We ran r²SCAN on CoPtW₂P₄ (space group P-3m1) (keeping the CoNiW₂P₄ lattice) and found that its calculated band gap is 0.00 eV.

When Bi₃PS₂ (space group Immm) is calculated with LDA, the density of states within about 0.2 eV of the Fermi level is 0.474 states/eV per atom.

When Ba₄N₂HI (space group R-3m) is calculated with LDA, the volume is 25.8 Å³ per atom.

When ZrTaPd₁₀ (space group C2/m) is calculated with PET-OMat-S (machine-learned potential), the formation energy is -0.52 eV per atom.